DFT results

With HSE06, we obtain for interstitial carbon near the 4H-SiC(1-100)/SiO2 interface (0.9 Å into the 4H-SiC from interface 1, bonded to 3 C at charge +2, bonded to 3 C + 1 Si at charge -4) (remark: one site in one model; one charge is only metastable; includes a wider rearrangement of the stack; the defect moves or rebonds away from this site; not converged with the cell's size; an unsure charge correction; this method missed its lab check) a vertical level above valence band of 4H-SiC (charge -3 to -4) of 3.72 eV, a relaxation energy after the vertical transition (charge -3 to -4) of 0.57 eV, a vertical level above valence band of 4H-SiC (charge -4 to -3) of 2.55 eV, a relaxation energy after the vertical transition (charge -4 to -3) of 0.60 eV and a mass-weighted displacement ΔQ between the charge states (-3/-4) of 1.4 amu^½ Å.